Task: estimate the ωB97X-D3(BJ) result for the transition state of the gas-phase oxygen transfer Pt(CH3)2 + N2O → PtO(CH3)2 + N2 (on the singlet potential energy surface).
Answer: absolute value of the imaginary frequency 824 1/cm, r(Pt–N) for the extra bond linking the two reactants 3.13 Å, MBO(Pt–N) for the additional bond between reactants 1 and 2 0.14 and sum of Hirshfeld atomic charges Σq over the fragment from reactant 1 0.06 e

Q: What does HSE06 ΔSCF on r2SCAN+rVV10 geometries give for a Ga atom (in C2H6Ga; bonded to 2 C, and to Si of the surface) of reacted GaMe3 (split into C2H6Ga (on Si) and CH3 (on Si)) on H-terminated Si(100)-(2×1) (one H per dimer atom) (coverage 0.85 × 10¹⁴ cm⁻²) (remark: its lab check passed, but had no case like this; its calibration, in a metal, may not carry over; other products may be lower)?
A: The Ga 2p3/2 BE (vs. E_vac of the adsorbate-free surface, one-point calibration to experiment) is 1121.98 eV.

Q: What does PBEsol (partly with r2SCAN force constants) + T-matrix and Boltzmann transport give for substitutional Ge on the Al site (GeAl) in sapphire (Al2O3) (q = +1, without phonon-carrier scattering, orientational average) (remark: the same calculation in r2SCAN missed its lab check on dopants that give free carriers; the defect's scattering is probably a little low)?
A: The threshold defect concentration (10% decrease in lattice thermal conductivity κ_lat, 300 K) is 7.2e+19 per cm³.

Q: What does PBEsol on rescaled r2SCAN geometries give for the Br interstitial (Br_{i}) in TiSi2 (Fddd, orthorhombic) (kick-out configuration with Br on the Si site, in equilibrium with 1 bar HBr and 1 bar H2, provided no compound precipitates) (remark: not checked against measurements)?
A: The log10 of the equilibrium concentration of dissolved Br in atoms per host atom at 100 °C is -65.0, the log10 of the equilibrium concentration of dissolved Br in atoms per host atom at 400 °C is -38.4 and the log10 of the equilibrium concentration of dissolved Br in atoms per host atom at 800 °C is -26.0.

Task: estimate the LC-ωPBE-D3(BJ)/SMD//B3LYP-D4 result for Si–Br bond rupture in liquid water by H2O attack on SiH(SiH3)2–Br (a model cluster for halogen-etched Si) (neat H₂O, associative path, 3 added explicit H₂O) (remark: this method missed its lab check; rough, as its top isn't a saddle).
Answer: ΔG‡ at 25 °C (maximum rise in G from the reactants or any prior minimum) 22.3 kJ/mol and per-bond log10 TST rate (rate in s⁻¹) in water alone at T = 25 °C 8.9

Q: What does ωB97M-V/SMD//B3LYP-D4 give for the aqueous cleavage of the Si-O bond of Si(NH2)2(OH)-OSiH3 (a cluster model of silicon oxynitride) by HF (3 further explicit waters, etchant at 1 mol/L, associative path) (remark: this method missed its lab check)?
A: The free energy of adduct intermediate IM3 with respect to the isolated reactants at 25 °C is -46.7 kJ/mol, the ΔG (separated reactants → TS4, Si–F bond forms, T = 25 °C) is -16.3 kJ/mol, the free energy of the adduct INT4 relative to the isolated reactants at 25 °C is -71.2 kJ/mol, the Gibbs free energy of the fifth transition state (Si–O bond cleavage) relative to the separated reactants at 25 °C is 3.3 kJ/mol and the Gibbs energy ΔG of the post-reactive complex relative to the reactants at infinite separation (25 °C) is -36.5 kJ/mol.

Task: estimate the ωB97M-V/SMD//B3LYP-D4 with 12 explicit outer waters plus a DLPNO-CCSD(T) correction found without them result for the ionization equilibrium [Zn(HSO4)(H2O)5]⁺ ⇌ H⁺ + [Zn(SO4)(H2O)5] in aqueous media (ligand, in any protonation state: sulfate) (remark: the same calculation in ωB97M-V/SMD missed its lab check; the method's mean absolute error on like measurements is 1.9 log units).
Answer: negative base-10 logarithm of the acid dissociation constant at 25 °C -0.5

Q: What does DFT (PBEsol) give for wz-GaN:Ca,Ta with 4.17% Ca and 2.08% Ta as percentages of all cation sites (0 GPa, Ga45Ca2TaN48 quasirandom supercell, single configuration, one polar domain) (remark: not checked against measurements)?
A: The elastic stiffness coefficient c11 (Voigt notation) is 316 GPa, the elastic stiffness coefficient c12 (Voigt notation) is 125 GPa, the elastic stiffness coefficient c13 (Voigt notation) is 99 GPa, the elastic stiffness coefficient c33 (Voigt notation) is 336 GPa and the elastic stiffness coefficient c44 (Voigt notation) is 83 GPa.

Q: What does DFT (r2SCAN) give for Hg on Si's site in alpha-quartz SiO2 (P3221) (in its lowest form at each charge) (remark: a doubtful state; depends on the cell's size; not checked against measurements)?
A: The relaxation volume in charge state 0 is 39.5 Å^3, the rate of change of formation energy with (001) in-plane biaxial tensile strain at charge 0 is -215 meV/%, the dE_f/dε for uniaxial stress ∥ [100] (ε > 0 in tension, q = 0, min. over orientations) is -164 meV/% and the dE_f/dε for uniaxial stress ∥ [100] (ε > 0 in tension, q = 0, max. over orientations) is -14 meV/%.

Task: estimate the hybrid DFT (HSE06) result for substitutional W on the Mo site next to Te vacancy in freestanding 2H-MoTe2 monolayer.
Answer: favored charge state with the Fermi energy at the gap centre 0.00 e, most positive stable charge state 0.00 e and minimum stable charge state -1 e

Q: What does ωB97M-V/SMD//B3LYP-D4 give for H3O⁺-assisted hydrolytic B–F bond scission in aqueous [B(OH)2F–F]⁻ (extra explicit H2O: 3, etchant: 1 mol/L, mechanism: dissociative) (remark: this method missed its lab check)?
A: The ΔG‡ at 25 °C (maximum rise in G from the reactants or any prior minimum) is 47.3 kJ/mol, the common logarithm of the transition-state theory (TST) rate per bond per second in 1 molar etchant at 25 °C is 4.5 and the log_10 of the second-order transition-state theory rate constant per bond in M⁻¹ s⁻¹ (25 °C, dilute limit) is 4.7.

Q: What does ωB97M-V with measured sublimation enthalpies and rev-vdW-DF2's formation energy of the solid give for the reaction RuH2(PF3)4(g) + 1/2 [AlCl3]2(g) + 1/2 H2(g) → RuAl(s) + 4 PF3(g) + 3 HCl(g) (remark: this method missed its lab check)?
A: The ΔH_298K for the reaction is 4.48 eV.

Task: estimate the HSE06 on r2SCAN geometries result for an O atom (bonded to 2 In and 2 Zn; 3.73 Å from the defect) at interstitial H (charge -1; as H on metal; nearest metals In at 1.8 Å, In at 2.1 Å, Zn at 2.6 Å, Ga at 3.1 Å and In at 3.2 Å) in amorphous InGaZnO_x (In/Ga/Zn molar ratio 3/1/2) (remark: such values missed their lab check; a learned potential made the glass; usually not the lowest form at this charge).
Answer: NQCC C_Q for ¹⁷O 2.63 MHz

Task: estimate the RPBE on r2SCAN geometries result for substitutional Li on the Ta site in amorphous Ta50Si20N30 (mean across local environments, one per site) (remark: not checked against measurements; a learned potential made the glass; sites were chosen for an easy hop of the host's atom).
Answer: binding energy with an adjacent tantalum vacancy, positive when binding is favorable 0.21 eV

Task: estimate the DFT (r2SCAN) result for N at the Ir(111)/N-terminated TiN(111) coincidence interface (interfacial solute density of one atom per 1.02 nm², 16:13 surface cells in coincidence at 13.9°, TiN side strained by 0.8% and 0.8%) (remark: not checked against measurements; an idealized interface, with no sites tried inside the TiN).
Answer: free-surface segregation energy from an interstitial site in bulk Ir (negative if bound), solute on the Ir fracture surface -3.83 eV

Q: What does one-shot HSE06 on r2SCAN+rVV10 orbitals and geometries give for a free-standing (011) slab of polar orthorhombic (Pca21) ZrO2 with 4 cation layers (bulk polarization along c, pristine surfaces, named by the polarization of the unrelaxed slab) (remark: not checked against measurements; the film left that phase as it relaxed, and what it became depends on the search; the k-mesh can miss a band edge)?
A: The ionisation energy E_I on the P+ side is 7.07 eV, the ionization energy (IE) at the face with negative polarization charge is 7.07 eV, the electron affinity (positive polarization face) is 1.79 eV, the electron affinity χ of the negatively poled surface is 1.79 eV and the theoretical E_gap (counting any surface states) is 5.28 eV.